Calculated properties

Q: What does DFT (PBEsol) give for ordered ZnS0.5Te0.5 (space group R3m, rhombohedral)?
A: The atomic volume is 23.5 Å^3/atom.

Task: estimate the MACE-MPA-0 (machine-learned potential) result for Ba3P2O2S6 (space group P-3m1, trigonal).
Answer: atomic volume 25.5 Å^3/atom

Task: estimate the DFT (PBEsol) result for Fe3PtPd2Ni2 (space group Amm2, orthorhombic).
Answer: atomic volume 12.6 Å^3/atom

Q: What does r²SCAN+D3(BJ) give for ZrPt2S6 (space group C2/m, monoclinic) (uniaxial strain ε = -0.5% along [010])?
A: The atomic volume is 20.0 Å^3/atom.

Task: estimate the MACE-MPA-0 (machine-learned potential) result for Cu5Ni3 (space group Cmmm, orthorhombic).
Answer: atomic volume 11.6 Å^3/atom

Task: estimate the MACE-MPA-0 (machine-learned potential) result for MnCoFe2 (space group P4/mmm, tetragonal) (uniaxial strain ε = -0.75% along [001]).
Answer: atomic volume 11.5 Å^3/atom

Q: What does SevenNet-l3i5 (machine-learned potential) give for Cd2Al (space group Immm, orthorhombic) (remark: doubtful: it relaxed to a cell whose proportions differ from the given one's by over 8%)?
A: The atomic volume is 21.4 Å^3/atom.

Q: What does PET-OMat-S (machine-learned potential) give for TaNbWMo (space group F-43m)?
A: The atomic volume is 17.0 Å^3/atom.

Task: estimate the MACE-MPA-0 (machine-learned potential) result for GdAuCu4 (space group F-43m, cubic).
Answer: atomic volume 15.4 Å^3/atom

Q: What does DFT (PBEsol) give for Tl2PbBr4 (space group C2/m) (-3.6% uniaxial strain along [100])?
A: The atomic volume is 34.2 Å^3/atom.

Task: estimate the MACE-MPA-0 (machine-learned potential) result for Fe3InSn2 (space group P6/mmm, hexagonal) (under 16 GPa).
Answer: atomic volume 16.1 Å^3/atom

Q: What does SevenNet-l3i5 (machine-learned potential) give for Nb5W4Co (space group P4/mmm, tetragonal) (remark: not the ground state)?
A: The atomic volume is 16.7 Å^3/atom.